Calculated properties

## MoNb2Ta2C5 [Imm2, no. 44]
DFT-PBE results
electronic DOS in a window of about ±0.2 eV centered on the Fermi energy: 0.429 states/eV per atom

## ordered Ge0.9Sn0.1 [Imm2, no. 44]
PET-OMat-S (machine-learned potential) results
ΔEf: 0.02 eV/atom

## Ni2Co3Si10 [C2/m, no. 12], +1.5% strain applied along the [010] axis
DFT-PBE results
lattice parameter along the a axis: 12.59 Å
unit cell dimension b: 3.857 Å
c-axis lattice parameter: 9.278 Å
crystal density: 4.888 g/cm³
⟨dNN⟩: 2.312 Å
shortest Ni nearest-neighbour distance: 2.331 Å

## In5P3Sb2 [R3m]
DFT-PBEsol results
volume per atom: 28.9 Å³/atom